Computed values

Formula	Case	Theory	Remark	Principal ¹³C hyperfine coupling constant of smallest magnitude [MHz]	Intermediate-magnitude principal value of the ¹³C hyperfine tensor [MHz]	Largest-magnitude principal value of the ¹³C hyperfine tensor [MHz]	Core contribution to A_iso(¹³C) [MHz]
β-CSi	H_i–v_Si, 3C polytype, charge 0, spin 3/2, about C3v symmetry, nucleus: C with 4 Si at 1.88 to 1.89 Å, 2.91 Å from the atom with the most spin, mean of 6 alike	DFT-HSE06	a state with opposed spins is lower; not HSE06's ground state	4.44	4.49	9.15	-1.50